Simulation summary

rutile VO2 (P42/mnm), Se substituting for O, 6.25% Se by DFT-r2SCAN -> electronic density of states near the Fermi level (within about 0.4 eV) 0.199 states/eV per atom, spin polarisation in the vicinity of the Fermi level 83.73 %, net spin magnetization integrated over the cell 8 μ_B, highest spin magnetic moment among all atomic sites 1.139 μ_B
La6Rh2CoAu (R3) by TM -> electronic density of states near the Fermi level (within about 0.4 eV) 0.880 states/eV per atom
AlB2-type TiB2 (P6/mmm), S substituting for B, 1 in 16 by TPSS -> electronic density of states near the Fermi level (within about 0.4 eV) 0.277 states/eV per atom
WInO₄ (P2₁/c, no. 14), nitrogen replacing oxygen (N(O)) (2-fold site), 1/16 substitution by DFT-PBEsol -> electronic density of states near the Fermi level (within about 0.4 eV) 0.341 states/eV per atom
hafnium digermanide (C2/c, no. 15), antimony replacing germanium (Sb(Ge)) (8-fold site), 1/20 substitution by DFT-r2SCAN -> electronic density of states near the Fermi level (within about 0.4 eV) 0.309 states/eV per atom
Y3Au2Al7 (R-3m) by WC -> electronic density of states near the Fermi level (within about 0.4 eV) 0.382 states/eV per atom
Zr₂AgAl (P4/mmm, no. 123), neutral zirconium on the silver site (Zr(Ag)), supercell size: 32 atoms by DFT-HSE06 -> electronic density of states near the Fermi level (within about 0.4 eV) 0.623 states/eV per atom
Hf₈C₃N₃S₂ (P3̄m1, no. 164) by MS1 -> electronic density of states near the Fermi level (within about 0.4 eV) 0.278 states/eV per atom